Simulation summary

- OH-terminated a-WO$_3$ (4.1 OH/nm²) as a model for tungsten native oxide, reaction O-H* + Hf(MeCp)2Me(OMe) → O-Hf(MeCp)2Me* + MeOH (Hf(MeCp)2Me(OMe) = methoxo(methyl)bis(methylcyclopentadienyl)hafnium), 1.46 nm² cell, gas at 10 Pa: transition-state theory on HSE06-D3(BJ)//r2SCAN+rVV10 (remark: r2SCAN+rVV10 missed its lab check on sticking probabilities; an upper limit; no saddle was found; one patch of a glass that a learned potential made) base-10 logarithm of the reactive sticking coefficient, 250 °C 0.0
- bare (100) face of TiN, reaction Mo(PhEt)2 → C16H19Mo* + H* (by C-H scission, on the surface's metal atoms; Mo(PhEt)2 = bis(ethylbenzene)molybdenum) at a full inhibitor layer of bis(dimethylamino)dimethylsilane (bound by SiMe2(NMe2)2 → SiC4H12N* + C2H6N*; 1.1 per nm²), 1.78 nm² cell, gas at 10 Pa: transition-state theory on rev-vdW-DF2//r2SCAN+rVV10 (remark: not checked against measurements; a structure isn't fully relaxed; with estimated vibrations) base-10 logarithm of the reactive sticking coefficient, 250 °C -17.5